Calculated properties

With r²SCAN, we obtain for the (001) surface of MnPd3Pt2 [Cmmm] (ending in PdPt2 over MnPd2) a work function of 5.36 eV.
Calculations on a random solid solution of Be0.933V0.067Te [F-43m, cubic] with r²SCAN yield an E_mix of 21.2 meV per atom, a regular solution parameter Ω of 0.682 eV per shared site, a net spin magnetization of 0.10 μ_B/atom, a density of 4.99 g/cm^3 and a unit-cell volume increase over the Vegard value of 0.4 %.
Calculations on the (100) face of PdH2S4O14 [P21/c, monoclinic] (H-terminated, with O beneath, from the bulk band edges) with r²SCAN+rVV10 yield an electron affinity of 5.58 eV.
Calculations on a small electron polaron in MgHg2S3 [Imm2, orthorhombic] with r²SCAN+rVV10 (remark: no self-trapped carrier was found) yield an E_ST of 0.00 eV.
With HSE06, we obtain for the (001) face of C28H28Cu2I2N6S2 [P-1, triclinic] (terminated by 2 H (out of CH2), with a half-occupied layer of H, N, C, C, C, S (out of HS) and CH beneath, from the bulk band edges) an ionization potential of 5.01 eV.
With HSE06, we obtain for the (001) face of Ba2VN3 [Cmce, orthorhombic] (N-terminated, with Ba beneath, from the bulk band edges) an electron affinity of 1.54 eV.
Calculations on Li_Ge in GeO [Pca21, orthorhombic] with HSE06 yield a charge-state transition level (0/-1) referenced to the VBM of 0.14 eV and a charge-state transition level (0/-1) under the CBM of 2.57 eV.
Calculations on v_Cs migration in CsCl-type CsI (q=-1) with r²SCAN (remark: not checked against measurements) yield a migration barrier for a nearest-neighbor hop of 4.62 Å of 0.40 eV.
Calculations on the (10-1) face of BaMn2O(PO4)2 [C2, monoclinic] (O-terminated, with O and O beneath, from the bulk band edges) with r²SCAN+U yield an electron affinity of 5.63 eV.
Calculations on the (010) face of Mg(BF4)F [C2/c, monoclinic] (terminated by 2 F, with B beneath) with r²SCAN yield an E_surf of 0.40 J/m2.
With r²SCAN with HSE06 band edges, we obtain for v_O in O3-NaRhO2 a zero-phonon line (ZPL) for hole capture at q = -1 of 2.43 eV, a reorganization energy for hole capture by the q = -1 defect of 0.44 eV, an avg. phonon energy (h⁺ capture at q = -1) of 48 meV, a Huang–Rhys factor (lower bound) for hole capture in the -1 charge state of 9.3, a classical activation barrier to radiationless hole capture at a centre of charge -1 of 2.24 eV and a PL band maximum ħω_max for radiative capture of a VBM hole in charge state -1 of 1.99 eV.
Calculations on Be_Ge in Ge (at the allowed chemical potentials that minimize its formation energy) with r²SCAN with HSE06 band edges (remark: further charges may be stable) yield a defect formation energy of the 0 charge state for E_F at the valence band edge of 1.24 eV, a defect formation energy of the -1 charge state for E_F at the valence band edge of 1.25 eV and a defect formation energy of the -2 charge state for E_F at the valence band edge of 1.30 eV.